| formula | space group | system | method | remark | result | experiment |
|---|---|---|---|---|---|---|
| B1 thallium monochloride | - | - | LDA | - | elastic stiffness coefficient c44 2.69 GPa; Poisson's ratio from the Hill-averaged bulk and shear moduli 0.369 | TlCl (CsCl type, Pm-3m): Poisson's ratio 0.324 (298 K, Hill average from single-crystal constants, ultrasonic pulse) |
| Hf2OS | #194 | lattice fixed to that of Hf2CS | revTPSS | - | N(E) within ~0.2 eV of EF 0.792 states/eV per atom | - |
| Mg2SrP2 | #164 | uniaxial [0001] strain of +2.4% | r²SCAN | - | calculated VBM–CBM gap 1.79 eV | - |
| Hg2Mg2S3Se | #156 | - | r²SCAN | - | lowest Γ-point phonon frequency excluding acoustic modes (imaginary reported as negative) 21.66 cm-1 | - |
| SnGeSi4 | #119 | -0.75% isotropic strain within the (001) plane | r2SCAN0 | - | calculated VBM–CBM gap 1.57 eV | - |
| CuTiHf | #107 | uniaxial [100] strain of +3% | PBEsol | without LO-TO splitting | highest-frequency Γ mode without LO–TO splitting 243 cm-1 | - |
| CaAs2 | #11 | - | PET-OMat-S (machine-learned potential) | without LO-TO splitting | highest-frequency Γ mode without LO–TO splitting 227 cm-1 | - |
| MoTiNb2 | #216 | - | PET-OMAD-S (machine-learned potential) | - | E_f -0.02 eV/atom | - |
| PtAl3 | P-3m1 | on the lattice of CuAl3 | PBEsol | - | intrinsic resistivity at 300 K 7.3 μΩ·cm | - |
| InPOS3 | #1 | lattice fixed to that of GaPOS3 | HSE06 | - | calculated VBM–CBM gap 3.62 eV | - |
| Nb4Ta3 | #139 | +1.5% isotropic strain within the (110) plane | r²SCAN | - | lowest Γ-point phonon frequency excluding acoustic modes (imaginary reported as negative) 27.51 cm-1 | - |
| RhIrAl2 | Fm-3m | - | PBEsol | - | bulk modulus K 230 GPa | - |